Computed values

At the r²SCAN+rVV10 + harmonic transition-state theory on rescaled r²SCAN geometries and vibrations level, diffusion of interstitial P in titanium (Ti) (P6<sub>3</sub>/mmc) (along [001], the slowest diffusion direction) (remark: not checked against measurements; most of the impurity would be trapped at vacancies, so a measured diffusivity would be lower; reaching this path from the most stable site may cost more) shows a log10 diffusivity (m²/s, T = 100 °C) of -19.4, a log10 diffusivity (m²/s, T = 400 °C) of -13.1, a log10 diffusivity (m²/s, T = 800 °C) of -10.2, an Arrhenius activation energy E<sub>a</sub> of diffusion at 400 °C of 1.05 eV and a base-10 logarithm of the Arrhenius prefactor for diffusion in m²/s at 400 °C of -5.3.

According to PBEsol + harmonic transition-state theory on rescaled r²SCAN geometries and vibrations, diffusion of interstitial He in elemental tantalum (Ta) (P4<sub>2</sub>/mnm) (slowest diffusion direction, almost isotropic) (remark: not checked against measurements) has a log10 diffusivity (m²/s, T = 100 °C) of -13.2, a log10 diffusivity (m²/s, T = 400 °C) of -10.0, a log10 diffusivity (m²/s, T = 800 °C) of -8.7, an Arrhenius activation energy E<sub>a</sub> of diffusion at 400 °C of 0.52 eV and a base-10 logarithm of the Arrhenius prefactor for diffusion in m²/s at 400 °C of -6.1.

According to PBEsol + harmonic transition-state theory on rescaled r²SCAN geometries and vibrations, an extra O atom in amorphous W39Si23N38 (mean over cells, no tunneling) (remark: not checked against measurements; a most stable site has a host atom moved to another place, and a lower one may have been missed; a site's energy may be too low, if the glass itself settled; a cell of the glass isn't fully settled; the settled glass's own saddles weren't calculated, which makes the barrier unsure; a lower path may have been missed; for H in metallic glasses such barriers are mostly above the measured ones; a learned potential made the glass; may be off by several orders of magnitude) has a log₁₀[D(25 °C)/(m²/s)] of -58.4, a log₁₀[D(100 °C)/(m²/s)] of -48.0 and a log₁₀[D(400 °C)/(m²/s)] of -29.5.

At the r²SCAN+rVV10 + harmonic transition-state theory on rescaled r²SCAN geometries and vibrations level, diffusion of interstitial Br in AlTiN<sub>2</sub> (I4<sub>1</sub>/amd) (Br on the N site with that atom kicked out in the ground state, along the fastest diffusion direction, in the (001) plane) (remark: not checked against measurements; the small cell strains the interstitial, raising its energy; the small cell strains the saddle, raising its energy; one saddle of the network is mostly a move of host atoms, with an assumed prefactor; a lower path may have been missed; most of the impurity would be trapped at vacancies, so a measured diffusivity would be lower) shows a log10 diffusivity (m²/s, T = 100 °C) of -63.5, a log10 diffusivity (m²/s, T = 400 °C) of -38.6, a log10 diffusivity (m²/s, T = 800 °C) of -27.0, an Arrhenius activation energy E<sub>a</sub> of diffusion at 400 °C of 4.14 eV and a base-10 logarithm of the Arrhenius prefactor for diffusion in m²/s at 400 °C of -7.6.